DFT (r2SCAN) run on C (Fd-3m), Ni on C's site, net spin 1 μB at charge +1 and 2 μB at charge 0 (remark: the spin is unsure; the carrier changes its orbital on the way; from an extrapolated curve; such barriers missed their lab check, and real ones can be far lower) finished: classical hole trapping barrier from configuration-coordinate potential energy curves, defect charge 0 before capture = 1.32 eV
rev-vdW-DF2//PBE0-D3(BJ) run on gas-phase reaction CF3C(O)CCOH → CF3C(O)CCO + H (remark: not checked against measurements) finished: ΔH_r(T = 298 K) = 268.7 kJ mol⁻¹
rev-vdW-DF2//r2SCAN+rVV10 run on bare Cu(111), reaction Hf(NMe2)4 → C8H23HfN4* + H* (by C-H scission; Hf(NMe2)4 = tetrakis(dimethylamido)hafnium) at a full inhibitor layer of pyrrole (bound by pyrrole → C4H4N* + ½ H2; 4.0 per nm²), 1.48 nm² cell (remark: not checked against measurements; the inhibitors move aside, over an unknown barrier) finished: apparent activation energy relative to the separated reactants = 0.22 eV, activation energy from the adsorbed state = 0.97 eV, reaction energy before product desorption, relative to the separated reactants = -0.18 eV
HSE06 on r2SCAN geometries run on Si (Fd-3m), interstitial Cu at the 90° Shockley partial, Burgers vector 1/6⟨112⟩, line along ⟨110⟩, glide plane (111), core structure: glide set, with the double-period reconstruction, one defect per 15.4 Å of line (remark: the same calculation in r2SCAN missed its lab check) finished: E_b to the dislocation (E_b > 0 attractive), E_F − E_VBM = 0.09 eV = 0.38 eV, E_b to the dislocation (E_b > 0 attractive), E_F − E_VBM = 0.97 eV = 0.39 eV
RPBE//r2SCAN+rVV10 run on clean (2×2)-reconstructed GaAs(111)A surface, neutral In atom on Ga's site, 1.66 nm² surface cell (remark: r2SCAN+rVV10 missed its lab check) finished: segregation energy from the fifth atomic layer to the top atomic layer (negative if favourable) = -0.10 eV, relative energy of the impurity in the third vs. the fifth atomic layer (negative if the third is more stable) = -0.08 eV
ωB97M-V//ωB97X-D3(BJ) run on gas-phase abstraction pathway from SiH₂I₂ + CH₃ to SiHI₂ + CH₄ (remark: this method missed its lab check on activation energies) finished: ΔH‡(298 K) relative to separated reactants on the doublet surface = 18.2 kJ mol⁻¹
HSE06 on r2SCAN geometries run on amorphous InGaZnO₄, O atom (bonded to 2 Ga and 1 Zn at 1.84 to 1.98 Å) (the higher in coupling of 2 such), defect-free quenched configuration #7 (remark: such values missed their lab check; a learned potential made the glass) finished: ¹⁷O C_Q = 6.27 MHz
DFT (r2SCAN) run on hexagonal N₄Si₃ (No. 176), structure type β-Si₃N₄, tensile axis ∥ [2-1-13], other σ_ij = 0 finished: E_strain at tensile strain ε = 15% = 206.2 meV per atom, E_strain at tensile strain ε = 17.5% = 271.6 meV per atom, E_strain at tensile strain ε = 19.2% = 319.6 meV per atom, E_strain at tensile strain ε = 20% = 340.7 meV per atom
PBEsol ΔSCF on r2SCAN+rVV10 geometries run on bare anatase TiO2(101), surface Ti atom (bonded to 4 O, and to F of the adsorbate; 0.8 Å below the adsorbate-free surface's top heavy atom) beside reacted MoF6 (split into F5Mo (on O and Ti) and F (on Ti)), coverage 0.86 per nm² (remark: its lab check passed, but had no case like this; its calibration, in a metal, may not carry over; other products may be lower; less sure, as electrons probably drifted into a level that the hole pulls down; less sure for a transition metal in a compound) finished: Ti 2p3/2 binding energy (referenced to the vacuum level of the adsorbate-free surface, calibrated to one measured line) = 463.12 eV
r2SCAN+rVV10 run on Si(nPr)Cl3 adsorbed on bare α-MoO3(010), coverage 0.77 per nm², intact finished: substrate deformation energy E_def,sub = 0.02 eV, molecular deformation energy on adsorption = 0.05 eV, adsorbate-surface interaction energy E_int at the adsorbed geometry = -0.49 eV, E_c^nl contribution to E_ads = -0.36 eV
RPBE//rev-vdW-DF2 run on fragmentation of adsorbed Ti(CH₂)(CH₃) into Ti(CH₃) and CH₂ adspecies on Al-terminated Al₃Ti(110) (remark: this method puts whole depositions too far uphill) finished: reaction energy with each species adsorbed separately = 0.59 eV
LAK on r2SCAN geometries run on amorphous indium zinc oxide with an atomic In:Zn ratio of 1:3, In atom (with a share of the trapped electrons; neighbours O at 2.14, 2.20, 2.20, 2.23 and 2.31 Å; nearest metal Zn at 3.02 Å; 4.45 Å from the defect) at interstitial H (charge -1; as a hydroxyl; nearest metals Zn at 2.3 Å, Zn at 2.4 Å, In at 2.7 Å, Zn at 2.7 Å and Zn at 2.8 Å) (remark: such values missed their lab check, which had only other elements; a learned potential made the glass; it may ionize in a larger cell; metals trap two of the electrons, and in HSE06 such forms are almost never as stable as charge +1) finished: ¹¹⁵In NMR quadrupolar coupling parameter C_Q = -140 MHz, electric-field-gradient (EFG) asymmetry η = 0.40
r2SCAN molecular dynamics run on initially bare TiN(100), then modified (N replaced by O: 8.4 per nm²), recoil ejection of O from the surface, O atom 0.18 Å below the topmost atom, with 5 O-Ti bonds to the surface, recoil along the outward surface normal, 0.71 nm² cell, 0 K (remark: not checked against measurements; from the kinematics of one elastic head-on hit from behind, so not a sputtering threshold) finished: min. He ion impact energy for threshold recoil = 14.5 eV, min. Ne ion impact energy for threshold recoil = 9.42 eV, min. Ar ion impact energy for threshold recoil = 11.4 eV, min. Kr ion impact energy for threshold recoil = 17.3 eV, min. Xe ion impact energy for threshold recoil = 24.0 eV, minimum electron kinetic energy needed to reach the recoil threshold = 63.8 keV
G0W0 from r2SCAN + r2SCAN relaxation energies run on alpha-AlF₃, Cl interstitial (remark: a lower state may be missing; the host's gap may be too narrow; the guest may have taken a host atom's site; not converged with the cell's size; not checked against measurements) finished: transition level ε(-/0) measured from the VBM = 6.94 eV
DFT (LDA) run on wurtzite-structure AlN containing 16.7 at.% boron and 16.7 at.% lutetium relative to total cations, unstressed, disorder represented by a single Al₃₂B₈Lu₈N₄₈ quasirandom cell (remark: the same calculation in r2SCAN+rVV10 missed its lab check) finished: electromechanical coupling coefficient k_t² = 13.3 %
r2SCAN+rVV10 with HSE06 band edges run on cubic ordered In₀.₇₅Al₀.₂₅As (No. 215), Ti on the Al site, atomically ordered alloy (remark: this method missed its lab check) finished: highest stable defect charge state = 1 e, lower end of the stable charge-state range = 0.00 e
ωB97M-V//ωB97X-D3(BJ) run on gaseous IrCp(chd), name: (1,3-cyclohexadiene)(cyclopentadienyl)iridium finished: weight of C-centered 2p orbitals in the vertical-ionization hole orbital = 50 %, weight of Ir-centered 5d orbitals in the vertical-ionization hole orbital = 41 %, RMS radius of the orbital vacated by vertical ionization = 2.0 Å
ωB97M-V//ωB97X-D3(BJ) run on electron-induced loss of a singly charged hydrogen cation from gas-phase RhH₂Cl leaving neutral RhHCl and 2 free electrons (remark: not checked against measurements; a species has a lower, rearranged form) finished: reaction threshold energy from thermochemistry at 0 K = 16.10 eV
rev-vdW-DF2 run on Zr(cyclo[C(CH2)CHCHCHCH]) adsorbed on Si-terminated ZrSi2(021) (axes c < a < b) (remark: this method missed its lab check) finished: formation energy E_f with respect to solid zirconium and gaseous CH₄ and H₂ = 3.59 eV
RPBE on rescaled rev-vdW-DF2 geometries run on single Ru-for-Ti substitution 1.1 Å under the mixed Si–Ti termination of Ti₅Si₃(0001) (remark: the same calculation in rev-vdW-DF2 missed its lab check on pure metals) finished: substitution energy of Ru for Ti relative to bulk Ru and bulk Ti = -0.20 eV, solute segregation energy (zero at the corresponding site 3.8 Å deep, negative where this site is more stable) = -0.05 eV
hybrid DFT (HSE06) run on wurtzite ZnO doped with Si (4.17% of cation sites), charge-compensated by cation vacancies (4.17% of cation sites), unstressed, disorder represented by a single Zn₄₄Si₂O₄₈ quasirandom cell (remark: the same calculation in r2SCAN+rVV10 missed its lab check) finished: electronic dielectric constant in the basal plane = 3.58, ε_∞,∥ = 3.63
PBE0-D3(BJ)//ωB97X-D3(BJ) run on gas-phase dissociative electron attachment e⁻ + SiMe2(CF3) → SiMe(CF3)⁻ + CH3 (remark: not checked against measurements) finished: reaction threshold energy from thermochemistry at 0 K = 1.40 eV
B2GP-PLYP-D3(BJ)//ωB97X-D3(BJ) run on the gas-phase dissociative ionization e⁻ + MgI(OH) → Mg(OH) + I⁺ + 2 e⁻ (remark: not checked against measurements) finished: reaction threshold energy from thermochemistry at 0 K = 13.69 eV
r2SCAN+rVV10 run on clean molybdenum (110) surface, reaction SiMe3(NHSiMe3) → hmds* + H* (by N-H scission; SiMe3(NHSiMe3) = hexamethyldisilazane), 1.12 nm² supercell finished: N–H separation at the saddle point for the bond that breaks = 1.46 Å, minimum possible magnitude of the transition state's imaginary frequency = 1344 cm-1
a collision-limit estimate on ωB97M-V//PBE0-D3(BJ) run on the gas-phase reaction GeCl2(OH)2 → GeCl(OH)2 + Cl (remark: not checked against measurements) finished: upper bound on log10(k∞/s⁻¹) at 200 °C = -25.7, upper bound on log10(k∞/s⁻¹) at 300 °C = -18.2, upper bound on log10(k∞/s⁻¹) at 400 °C = -13.0
r2SCAN on HSE06 geometries run on 4H-CSi, Cu on the Si site, 4H polytype, charge +1, spin 1, on the hexagonal site of Si, about C1 symmetry, nucleus: Cu with 4 C at 2.00 to 2.02 Å, part of the defect, 2.01 Å from the atom with the most spin (remark: transition-metal guests' couplings missed their lab check; much of the isotropic part may be the PAW potential's error; the orbital term is left out, and may be large) finished: Fermi contact contribution to the ⁶³Cu hyperfine coupling = -135 MHz
transition-state theory on r2SCAN+rVV10 run on disordered RuO2 layer on Ru(0001), with 3.8 OH per nm² (a model of ruthenium's native oxide), reaction HfCl4 → HfCl3* + Cl* at a full inhibitor layer of bis(dimethylamino)dimethylsilane (bound by SiMe2(NMe2)2 + H* → SiC4H12N* + C2H7N; 1.9 per nm²), less one molecule per cell,, 1.57 nm² cell, gas at 10 Pa (remark: not checked against measurements; one patch of a glass that a learned potential made; with estimated vibrations) finished: log10 of the net turnover frequency in s⁻¹ at 150 °C, neglecting competing reactions = 4.2, log10 of the net turnover frequency in s⁻¹ at 250 °C, neglecting competing reactions = 4.1, log10 of the net turnover frequency in s⁻¹ at 350 °C, neglecting competing reactions = 4.1
transition-state theory on r2SCAN+rVV10 run on amorphous SiO2 with 4.1 OH per nm², reaction O-H* + Ru(tmm)(CO)3 → O-Ru(CO)3(tmm·H)* (Ru(tmm)(CO)3 = tricarbonyl(trimethylenemethane)ruthenium) at a full inhibitor layer of (3-aminopropyl)triethoxysilane (bound by APTES + H* → SiC7H18NO2* + C2H6O; 1.4 per nm²), less one molecule per cell,, 1.45 nm² cell, gas at 10 Pa (remark: not checked against measurements; from a constrained structure, not a true saddle; one patch of a glass that a learned potential made; the product can fall back, so it assumes a further step that takes 1 s; the slab has a lower form; with estimated vibrations) finished: log10 of the net turnover frequency in s⁻¹ at 150 °C, neglecting competing reactions = -8.6, log10 of the net turnover frequency in s⁻¹ at 250 °C, neglecting competing reactions = -7.5, log10 of the net turnover frequency in s⁻¹ at 350 °C, neglecting competing reactions = -8.1
harmonic transition-state theory on rev-vdW-DF2 run on the reaction CH2NH* → CHNH* + H* on Al-terminated θ-CuAl2(001) (remark: this method missed its lab check on barriers) finished: base-10 logarithm of the forward reaction rate constant in s⁻¹ at 200 °C = -0.3, base-10 logarithm of the forward reaction rate constant in s⁻¹ at 300 °C = 2.2, base-10 logarithm of the forward reaction rate constant in s⁻¹ at 400 °C = 3.9, log10(k_rev/s⁻¹) at 300 °C, per site at unit coverages = 7.7, reactive sticking coefficient at 300 °C (log10) = 0.0
HISS run on zinc-blende Si₀.₅Ge₀.₅, Rh on the Si site, alloy with ordered site occupancy, spin-only moment 1 μ_B at charge state 0, 0 μ_B at charge state -1 (remark: the same atoms are lower as another defect; such values missed their lab check) finished: luminescence band width at 0 K for capture of an electron by the defect with charge 0 = 0.11 eV, PL band width W(0 K) for hole capture by the -1 state = 0.12 eV
r2SCAN+rVV10 run on bare W(110), Mo(C6H6)2 adsorbed on a full inhibitor layer of butanethiol (bound by BuSH → C4H9* + S* + ½ H2; 2.7 per nm²), 1.48 nm² cell finished: closest-contact distance r_min from adsorbate H to inhibitor H = 2.13 Å, height of the precursor's Mo relative to the undisturbed layer's topmost non-H atom = 1.7 Å, Q_Bader(adsorbate) = 0.12 e
rev-vdW-DF2//r2SCAN+rVV10 run on clean platinum (111) surface, tetrakis(dimethylamido)hafnium adsorbed on a full inhibitor layer of bis(dimethylamino)dimethylsilane (bound by SiMe2(NMe2)2 → SiC6H17N2* + ½ H2; 1.2 per nm²), 1.67 nm² supercell (remark: not checked against measurements) finished: molecular ΔE_ads (negative for binding) = -0.97 eV